DFT results

We ran HSE06 on r2SCAN geometries on an O atom (neighbours Ga at 1.79 Å (which has 3 O), Zn at 1.87 Å (3 O), In at 2.18 Å (5 O); 3.29 Å from the defect) at an O vacancy (charge +1; the missing O was bonded to 2 In and 1 Ga; nearest metals In at 1.6 Å, Ga at 1.9 Å, Zn at 2.5 Å, In at 2.8 Å and Ga at 3.0 Å) in low-density a-InGaZnO4 model with ρ = 4.75 g·cm⁻³ (remark: not checked against measurements; a learned potential made the glass; this form is never the stable one in HSE06) and found that its ¹⁷O Fermi contact term is -22.3 MHz, its ¹⁷O hyperfine principal value (smallest in magnitude) is -11.5 MHz, its ¹⁷O hyperfine principal value (intermediate in magnitude) is -12.0 MHz and its principal ¹⁷O HFCC (largest in magnitude) is -43.3 MHz.